Crystal  Symmetry  System  Functional  Remark  Result
sapphire (Al2O3)  -  Ir_{Al} center, charge -1, spin 1/2, about C1 symmetry, nucleus: Al with 6 O at 1.82 to 2.03 Å, 2.75 Å from the atom with the most spin  DD-PBE0 on HSE06 geometries  -  e²qQ/h of ²⁷Al -2.15 MHz; Voronoi spin population of the atom -0.001 electrons
HfZrO4  No. 7  Si_{Hf}–Al_{Zr} pair, polar orthorhombic phase, Hf and Zr in alternate (001) planes, charge 0, spin 1/2, about C1 symmetry, nucleus: Al with 6 O at 1.91 to 2.12 Å, part of the defect, 4.34 Å from the atom with the most spin  PBEsol on HSE06 geometries  a lower, rearranged state exists  e²qQ/h of ²⁷Al 3.25 MHz; Voronoi spin population of the atom 0.000 electrons
zircon-type HfSiO4  -  N_{O}–Al_{Si} pair, charge +1, spin 1/2, about C1 symmetry, nucleus: Al with 3 O at 1.69 to 1.71 Å and 1 N at 1.94 Å, part of the defect, 1.94 Å from the atom with the most spin  DD-PBE0 on HSE06 geometries  this charge is never the stable one  e²qQ/h of ²⁷Al 13.6 MHz; Voronoi spin population of the atom 0.001 electrons
AlN  -  V_{Al}–Mg_{Al} pair, charge 0, spin 1, about Cs symmetry, nucleus: Al with 4 N at 1.87 to 1.88 Å, 5.11 Å from the atom with the most spin, mean of 2 alike  DFT-HSE06  the ground state is unsure; may be spin-contaminated  e²qQ/h of ²⁷Al 2.96 MHz; η 0.76; Voronoi spin population of the atom 0.001 electrons; s-orbital spin population in the atom's PAW sphere -0.003 electrons; p-orbital spin population in the atom's PAW sphere -0.005 electrons; integrated d spin density inside the atomic PAW sphere 0.005 electrons